hexagonal PtTe [P63/mmc, #194], (10-10) facet, 14.6 Å thick by PBE => electronic DOS in a window of about ±0.2 eV centered on the Fermi energy 0.552 states/eV per atom
monoclinic WMoSi4 [C2/m, #12] by PBE => electronic DOS in a window of about ±0.2 eV centered on the Fermi energy 0.090 states/eV per atom
Ti2CO [R-3m], (11-20) surface, 7.5 Å film by LDA => electronic DOS in a window of about ±0.2 eV centered on the Fermi energy 0.457 states/eV per atom
AlB2-type VB2 [P6/mmm], (11-20) surface, 9.0 Å film by PBEsol => electronic DOS in a window of about ±0.2 eV centered on the Fermi energy 0.443 states/eV per atom
rhombohedral Ta2CS [R-3m, #166], (11-20) facet, 14.6 Å thick by r2SCAN => electronic DOS in a window of about ±0.2 eV centered on the Fermi energy 0.385 states/eV per atom
CaAu2Cd [Fm-3m], (110) surface, 9.7 Å film by LDA (remark: doubtful) => electronic DOS in a window of about ±0.2 eV centered on the Fermi energy 0.487 states/eV per atom
tetragonal LaAgAl3 [I4mm, #107], (100) facet, 8.7 Å thick by r²SCAN+SOC => electronic DOS in a window of about ±0.2 eV centered on the Fermi energy 0.562 states/eV per atom
monoclinic MnRhP4 [P2/m, #10], (110) facet, 4.8 Å thick by LDA (remark: doubtful) => electronic DOS in a window of about ±0.2 eV centered on the Fermi energy 0.271 states/eV per atom
theta-tantalum mononitride, (11-20) facet, 10.2 Å thick by PBEsol => electronic DOS in a window of about ±0.2 eV centered on the Fermi energy 0.419 states/eV per atom
tetragonal TiNbO4 [I-4m2, #119], (100) facet, 5.9 Å thick by r2SCAN => electronic DOS in a window of about ±0.2 eV centered on the Fermi energy 0.178 states/eV per atom, spin polarization P close to the Fermi level 11.32 %, largest atomic spin magnetic moment 0.211 μB
rutile vanadium dioxide [P42/mnm, #136], (100) facet, 9.2 Å thick by PBE => electronic DOS in a window of about ±0.2 eV centered on the Fermi energy 0.406 states/eV per atom, spin polarization P close to the Fermi level 97.96 %, largest atomic spin magnetic moment 1.376 μB
BaHfCCl [R3m] by PBE => electronic DOS in a window of about ±0.2 eV centered on the Fermi energy 0.368 states/eV per atom, ⟨v_F⟩ 4.893 10⁵ m/s